Computed values

HSE06 ΔSCF on r2SCAN+rVV10 geometries predicts that a surface O atom (bonded to 2 Hf, and to Ga of the adsorbate; level with the adsorbate-free surface's top heavy atom) beside intact adsorbed GaEt3 on pristine (001) facet of m-HfO₂ (coverage 0.95 × 10¹⁴ cm⁻²) (remark: its lab check passed, but had no case like this; the surface is metastable, as it has a lower form) has a core-level O 1s binding energy (from the vacuum level of the adsorbate-free surface, calibrated to one measured line) of 535.65 eV and a core-level O 1s binding-energy shift (relative to the substrate's own line) of -0.40 eV. rev-vdW-DF2 predicts that the band of the bend of OH bonded to Al (4 modes per cell) at the reacting site before the step O-H* + HfCl4 → O-HfCl3* + HCl on hydroxylated α-Al₂O₃(11̄02) with terminal and bridging OH densities of 4.1 and 4.1 nm⁻² (lateral cell size 1.2 nm²) (remark: not checked against measurements) has an infrared intensity (per cell, field normal to the surface) of 64 km/mol. rev-vdW-DF2 predicts that the band of the O-H stretch of hydrogen-bonded OH bonded to Ge (the higher in wavenumber of 2 such; one mode per cell) at the reacting site before the step Ge-O-H* + Hf(NMe2)4 → Ge-O-Hf(NMe2)3* + HNMe2 (earlier: GeCl4 binds at O-H and loses Cl as HCl, then H2O replaces the grafted group's Cl with OH, releasing HCl (three times)) on α-cristobalite SiO2(101) with 4.9 single silanols per nm² (1.6 nm² cell) (remark: not checked against measurements) has an infrared intensity (per cell, field normal to the surface) of 100 km/mol. HSE06 on r2SCAN geometries gives a Zn atom (neighbours O at 1.91, 2.04 and 2.16 Å; H at 1.65 Å; nearest metal Zn at 2.76 Å; 1.65 Å from the defect) at an O vacancy with one H 2.1 Å away (charge -1; as H on metal; the missing O was bonded to 1 Ga and 2 Zn; the metals nearest to the vacant site are Ga at 1.5 Å, Zn at 1.6 Å, Zn at 1.9 Å, Ga at 3.3 Å and Zn at 3.4 Å) in amorphous In-Ga-Zn oxide (In:Ga:Zn = 1:1:4) (remark: such values missed their lab check; a learned potential made the glass; it may ionize in a larger cell; metals trap two of the electrons, and in HSE06 such forms are almost never as stable as charge +1) a quadrupole coupling C_Q of ⁶⁷Zn of 30.0 MHz and a field-gradient asymmetry η of 0.35. harmonic transition-state theory on RPBE//rev-vdW-DF2 gives the decomposition of SiH₃CH₃* to SiH₂CH₃* + H* over silicon-terminated tetragonal MoSi₂(112) with preadsorbed fluorine (16.9 atoms/nm²) (simulation cell of 1.24 nm² in the surface plane) (remark: the layer has a lower arrangement that the search missed; the surface itself rearranges; the layer rearranges into a higher form than its reference, and a lower one may exist; may include a further rebuilding of the surface; only an estimate, as no saddle converged) a log10 of the reaction probability per collision from the gas (300 °C, if the layer doesn't block it) of -22.9. PBE0-D3(BJ)/SMD//B3LYP-D4 gives the Al(OH)₂(H₂O)-PH₂ + Br₂ reaction in water (Al–P bond oxidation, cluster model of AlP) (3 more waters included explicitly, 1 mol dm⁻³ etchant, oxidation proceeds stepwise) (remark: this method missed its lab check; includes the metal's uptake of water; the metal may hold too few waters) a Gibbs energy of the reactant complex relative to the separated reactants (25 °C) of -3.2 kJ/mol, a Gibbs energy of the intermediate relative to the separated reactants (with the bond whole and no new group other than water on the metal after the oxidant has split, 25 °C) of -195.4 kJ/mol and a Gibbs energy of the product complex relative to the separated reactants (25 °C) of -327.9 kJ/mol. r²SCAN gives Cl_Si at the coincidence interface of Pnma NiSi(010) and WC-type TaN(0001) terminated by Ta (one solute per 1.42 nm² of interface, lattice-matched at 5:19 surface cells with a 7.4° twist, mismatch strain of 3.5% and -3% taken up by TaN) (remark: this method missed its lab check; an idealized interface, with no sites tried inside the TaN; the host has moments that may be an artifact; the conductor would break within itself first) a Rice-Wang change in the work of separation per solute atom (negative if embrittling) (solute on the TaN fracture surface) of -4.51 eV and a change in the work of separation per area (solute on the TaN fracture surface) of -0.51 J/m². HSE06//r2SCAN+rVV10 predicts that one adsorbed H atom on the bare (110) surface of InAs (remark: the same calculation in r2SCAN+rVV10 missed its lab check on barriers) has a hopping diffusion barrier in the easiest direction of 0.974 eV. HSE06-D3//r2SCAN+rVV10 gives XeF₂ adsorbed on hydroxylated bixbyite In₂O₃(111) with 3.4 × 10¹⁴ bridging OH per cm² (molecularly adsorbed at 0.56 per nm²) (remark: not checked against measurements; at best metastable, as a reacted form is lower in r2SCAN+rVV10) an adsorption energy (negative if bound) of -0.67 eV. optB88-vdW//rev-vdW-DF2 predicts that the reaction CoCp(CO)2(g) + 5/2 SiH2I2(g) → CoSi2(s) + CpH(g) + 1/2 SiI2(g) + 2 CO(g) + 4 HI(g) (remark: this method missed its lab check, putting depositions too far uphill) has an electronic reaction energy of 3.56 eV, a reaction free energy with each gas at 1 bar (200 °C) of 0.83 eV, a reaction free energy with each gas at 1 bar (300 °C) of 0.32 eV and a reaction free energy with each gas at 1 bar (400 °C) of -0.19 eV. RPBE//rev-vdW-DF2 gives bromine transfer from adsorbed SiBrN(CH₃)₂ to the Si-terminated HfSi(210) surface (b < c < a setting) to form adsorbed SiN(CH₃)₂ an activation barrier from the adsorbed reactant of 0.06 eV. HSE predicts that Sc on Hf's site next to a vacancy of O in HfZrO4 in Pc (on the O site with 2 Hf + 1 Zr neighbours at a mean 2.11 Å, net spin 0 μB at charge +1 and 1 μB at charge 0) (remark: such values missed their lab check) has a relaxation energy (charge +1, from the geometry of charge 0) of 1.13 eV, a Huang Rhys factor (charge +1, from the geometry of charge 0) of 32, an effective phonon energy (charge +1, along the +1/0 configuration coordinate) of 30 meV, a relaxation energy (charge 0, from the geometry of charge +1) of 1.07 eV, a Huang Rhys factor (charge 0, from the geometry of charge +1) of 30 and an effective phonon energy (charge 0, along the +1/0 configuration coordinate) of 30 meV. ωB97X-D3(BJ) predicts that gaseous Sc(SiCl3)Br2 has a dipole moment of 1.27 D. rev-vdW-DF2 gives the elementary step HCOOH(ad) → COOH(ad) + H(ad) on acac-modified Ir(211) (ligand density 1.6 nm⁻²) (1.82 nm² cell, acac: acetylacetonate) (remark: not checked against measurements; the layer rearranges into a lower form than its reference; the layer has a lower arrangement that the search missed; the search may have missed a lower arrangement of the layer) a reaction energy (each species adsorbed separately) of -1.21 eV. optB88-vdW//rev-vdW-DF2 predicts that *CHCN → *CH + *CN on the Al-terminated (100) facet of NiAl (remark: not checked against measurements) has a reaction energy (each species adsorbed separately) of 0.06 eV. rev-vdW-DF2 gives substitutional Ti at the Ta site 4.2 Å below the Si-terminated TaSi₂(101̄2) surface a distance from Ti to the nearest Ta of 3.19 Å. r²SCAN gives an O atom (bonded to 1 In and 3 Zn at 1.95 to 2.51 Å) in a-InZnO (In:Zn = 1:2) (pristine, quenched model 6) (remark: such values missed their lab check; a learned potential made the glass) a quadrupole coupling C_Q of ¹⁷O of 4.71 MHz and a field-gradient asymmetry η of 0.20. HSE predicts that a nearest-neighbor Ag_Zn–S_O pair in zinc oxide (charge 0, spin 1/2, about C3v symmetry, nucleus: Ag with 3 O at 2.19 to 2.21 Å and 1 S at 2.32 Å, part of the defect and with the most spin) has a net spin on the atom (in its Voronoi cell) of 0.352 electrons, a net s spin on the atom (in its PAW sphere) of -0.005 electrons, a net p spin on the atom (in its PAW sphere) of 0.005 electrons, a net d spin on the atom (in its PAW sphere) of 0.342 electrons and a net f spin on the atom (in its PAW sphere) of 0.001 electrons. rev-vdW-DF2 on r2SCAN+rVV10 geometries predicts that the reaction B-O + CH3OH → B-OCH3 + H-O of one molecule with one B-O bond in borophosphosilicate glass with three B and two P to 14 Si (modelled as Si28B6P4O75) (at one 1.35 Å bond picked as typical, with the attacked B bonded to 3 O, and the leaving O to 1 B and 1 Si at an angle of 149° to the bond) (remark: barely checked against measurements; the glass is a bond-switching model; probably about 0.2 eV too low, to judge by coupled cluster on molecules; the attacked bond doesn't fully break; the energy may include a settling of the glass) has a transition-state energy (relative to the free gas and the empty glass) of 1.33 eV. r2SCAN+rVV10 predicts that NF₃(ads) on clean Al(111) (molecularly adsorbed at 0.91 per nm²) (remark: this method missed its lab check; at best metastable, as a reacted form is lower in r2SCAN+rVV10) has an adsorption energy (negative if bound) of -0.15 eV. PBEsol ΔSCF on r2SCAN+rVV10 geometries gives an F atom (in F4Mo; bonded to Mo, and to Ti of the surface) of reacted MoF6 (split into F4MoO (with O from the slab, on O and Ti) and 2 × F (on Ti)) on bare rutile TiO2(110) (coverage 0.87 per nm²) (remark: not checked against measurements; other products may be lower) a core-level F 1s binding-energy shift (relative to F bonded to Mo in gaseous MoF6) of -2.75 eV. PBEsol on r2SCAN geometries predicts that amorphous Ta₅₀N₃₂O₁₈ with one Ta atom replaced by Bi (averaged over the different sites) (remark: not checked against measurements; a learned potential made the glass; some hops differ from the host atom's; only 2 sites gave a value; sites were chosen for an easy hop of the host's atom) has a binding energy to a neighbouring Ta vacancy (positive if they attract) of 0.12 eV. HSE06 + transition-state theory with a kT/h prefactor predicts that a Si dangling bond back-bonded to three O atoms near the interface of SiO₂ on Si₀.₇₅Ge₀.₂₅(110) strained to Si (4.3 Å into the amorphous SiO2 from interface 2, total charge 0, reaction: Si• + H2S → Si-SH + H) (remark: one path at one site in one model; the bonds that change differ from those named; only one step of a longer route, starting from an intermediate; not checked against measurements) has a log10 of the zero-point-corrected reverse rate per second (at 125 °C) of 6.3 and a log10 of the zero-point-corrected reverse rate per second (at 400 °C) of 9.2. r²SCAN gives a Ga atom (with a share of the trapped electrons; neighbours O at 1.89, 1.91 and 2.00 Å; nearest metal Ga at 2.54 Å; 1.4 Å from the defect) at an O vacancy (charge 0; the missing O was bonded to 3 Ga; nearest metals Ga at 1.4 Å, Ga at 1.7 Å, Ga at 2.3 Å, Ga at 3.0 Å and Ga at 3.6 Å) in am-Ga₂O₃ (remark: such values missed their lab check; a learned potential made the glass) a quadrupole coupling C_Q of ⁷¹Ga of -23.7 MHz and a field-gradient asymmetry η of 0.82.